1. MgO in Fm-3m, H$_\text{i}$–H$_\text{i}$ pair: DFT-HSE06 binding energy (positive if they attract) (Fermi level at the valence band's top) -0.34 eV, binding energy (positive if they attract) (Fermi level at mid-gap) -0.34 eV, binding energy (positive if they attract) (Fermi level at the conduction band's bottom) -0.04 eV, binding energy (positive if they attract) (between neutral defects) 3.74 eV
2. C8H4F3N in P21/c, O on F's site, site 4e at 0.44 0.51 0.36: r²SCAN+rVV10 with HSE06 band edges zero phonon line (electron capture at charge 0) 2.92 eV, relaxation energy (electron capture at charge 0) 0.83 eV, emission peak if radiative (electron capture at charge 0) 2.08 eV, emission width at 300 K (electron capture at charge 0) 0.65 eV
3. bixbyite In$_2$O$_3$, Mo$_\text{In}$–V$_\text{In}$ pair: PBE0 binding energy (positive if they attract) (Mo_In(+1) + v_In(-1) → Mo_In–v_In(0)) 3.64 eV
4. β-Zn$_2$P$_2$O$_7$ in C2/m, Eu$_\text{Zn}$, at the allowed chemical potentials that minimize its formation energy: r²SCAN with HSE06 band edges formation energy with Fermi level in mid gap 1.17 eV
5. Pd(AsF$_6$)$_2$ (001) in P-1, outermost layer F, subsurface F, F and As: r²SCAN+rVV10 cleavage energy 15.5 meV/Å², tensile surface stress averaged over directions 0.0 N/m
6. Ba$_3$In$_2$P$_4$ in C2/c, In$_\text{P}$, Wyckoff position 8f (0.12, 0.33, 0.03), at the chemical potential limit most favorable to the defect: r²SCAN+rVV10 with HSE06 band edges (remark: further charges may be stable) formation energy with Fermi level at valence band top (charge -2) 4.47 eV
7. V$_3$S in P4$_2$/nbc, dilute limit of Sb doping: DFT-r2SCAN (remark: it replaces S; with a chemical potential of -2.64 eV for the replaced atom) heat of solution from its element 0.71 eV
8. Zn$_2$SnSiP$_4$ (001) in I-4, outermost layer half a layer of P, subsurface ZnSi, from the bulk band edges: DFT-r2SCAN ionization energy 5.9 eV
9. LuBiO3 in C2/c, Sn on Bi's site: DD-RSH-CAM transition level above valence band (+1/-1) 3.12 eV, transition level below conduction band (+1/-1) 1.78 eV
10. η2-CuAl in C2/m, neutral Al vacancy, site 2d at 0 0.5 0.5, Al-rich: DFT-r2SCAN unrelaxed formation energy 1.28 eV, change of net moment 0.0 μB
11. SrMo$_x$Cr$_{1-x}$O$_4$ (x = 0.75) in I4$_1$/a, random substitutional alloy: DFT-r2SCAN volume 14 Å³/atom
12. Ca$_2$SeS (10-17) in R-3m, outermost layer half a layer of Se, subsurface Ca, from the bulk band edges: DFT-HSE06 ionization energy 5.7 eV
13. SrSF in Cmce, F vacancy: r²SCAN with HSE06 band edges transition level above valence band (+1/-1) 0.44 eV, transition level below conduction band (+1/-1) 2.29 eV, transition level above valence band (-1/-2) 2.08 eV, transition level below conduction band (-1/-2) 0.64 eV, transition level above valence band (-2/-3) 2.40 eV, transition level below conduction band (-2/-3) 0.32 eV
14. DyCu2Ge2 (dysprosium copper germanide) in I4/mmm, (001)-oriented surface, outermost layer half a plane of Dy, subsurface Ge: DFT-r2SCAN outer atoms move out from slab middle (Dy) -0.49 Å
15. ZrNi2Si2 in I4/mmm: DFT-r2SCAN nearest neighbours (Ni–Si) 2.25 Å, nearest neighbours (Zr–Si) 2.90 Å
16. CaPt$_3$Ga$_2$ (10-10) in P6/mmm, outermost layer half a layer of Ga, subsurface 2 Pt: DFT-r2SCAN work function 4.8 eV
17. C$_{16}$H$_{13}$ClO$_2$S in P-1, F$_\text{O}$, Wyck. 2i, x/a = 0.31, y/b = 0.68, z/c = 0.3: r²SCAN+rVV10 with HSE06 band edges unpaired electrons (charge +1) 0.00, unpaired electrons (charge 0) 1, unpaired electrons (charge -1) 0.00
18. Na2VO(P2O7) in P21/c, (100) surface, ending in O (out of NaO) over Na (out of NaO) and OP, from the bulk band edges: r²SCAN+U ionization energy 6.4 eV
19. Fe$_2$NiGa (111) in F-43m, outermost layer Fe, subsurface Ga and, on the other side, outermost layer Fe, subsurface Ni: DFT-r2SCAN mean surface energy 2.16 J/m², mean tensile surface stress averaged over directions 1.2 N/m
20. Ba$_2$Hf$_3$O$_8$ in C2/m, self-trapped electron polaron: DFT-r2SCAN trapping energy 0.40 eV, level below conduction band 1.44 eV, distortion energy 1.04 eV, hopping barrier 0.16 eV
21. 3C-GaP, Cd$_\text{Ga}$–Zn$_\text{Ga}$ pair: DFT-r2SCAN lowest energy found relative to the nearest pair (charge -2, 5.45 Å apart) -0.12 eV
22. cubic BaF$_2$ in Fm-3m, Cu$_\text{i}$: DFT-HSE06 transition level above valence band (+2/+1) 3.07 eV, transition level below conduction band (+2/+1) 5.69 eV, transition level above valence band (+1/0) 6.18 eV, transition level below conduction band (+1/0) 2.59 eV, transition level above valence band (0/-1) 6.66 eV, transition level below conduction band (0/-1) 2.10 eV
23. AgZnInTe$_3$ in Cm, Sr$_\text{Ag}$: r²SCAN+rVV10 with HSE06 band edges transition level above valence band (+1/0) 1.01 eV, transition level below conduction band (+1/0) 0.01 eV
24. Sr$_2$Bi$_2$O$_5$ (001) in P2$_1$/m, outermost layer Bi, subsurface 2 O, from the bulk band edges: DFT-HSE06 electron affinity 2.0 eV
25. Li$_3$PoO$_3$(OH) in P2$_1$/m: r²SCAN+rVV10 exfoliation energy 36.0 meV/Å², exfoliation energy 70 meV/atom, exfoliation energy without relaxing the layer 45.5 meV/Å²
26. K2Ir(NH3)Cl5 in Pnma, (100) surface, ending in H over NH2 (out of NH2Cl), Cl (out of NH2Cl) and IrCl2: DFT-r2SCAN calculated gap at face 2.34 eV
27. PtP$_2$O$_6$ in Pmna, N$_\text{O}$, Wyckoff position 4g (0.25, 0.35, 0.25): r²SCAN with HSE06 band edges (remark: further charges may be stable) zero phonon line (electron capture at charge 0) 3.04 eV, relaxation energy (electron capture at charge 0) 0.62 eV, mean phonon energy (electron capture at charge 0) 115 meV, lower bound on the Huang Rhys factor (electron capture at charge 0) 5.4, classical barrier to nonradiative capture (electron capture at charge 0) 2.35 eV, emission peak if radiative (electron capture at charge 0) 2.42 eV
28. Ga$_4$SnO$_8$ (20-1) in C2/m, outermost layer O, subsurface Ga, from the bulk band edges: DFT-r2SCAN ionization energy 9.0 eV
29. orthorhombic BaPuO$_3$ (010), outermost layer O, subsurface Pu and, on the other side, outermost layer BaO, subsurface O: DFT-r2SCAN mean surface energy 0.86 J/m², mean tensile surface stress averaged over directions 1.1 N/m
30. GeSi$_{64}$ (111) in P-43m, outermost layer Ge, subsurface 16 Si and, on the other side, outermost layer 16 Si, subsurface Si: DFT-r2SCAN mean surface energy 1.40 J/m², mean tensile surface stress averaged over directions 0.7 N/m
31. InAl$_2$As$_3$ in Cc, Mg$_\text{In}$, at the allowed chemical potentials that minimize its formation energy: r²SCAN+rVV10 with HSE06 band edges formation energy with Fermi level in mid gap 0.20 eV
32. Bi$_{10}$Mo$_3$O$_{24}$ (100) in C2, outermost layer O, subsurface Bi and O, from the bulk band edges: DFT-r2SCAN ionization energy 6.5 eV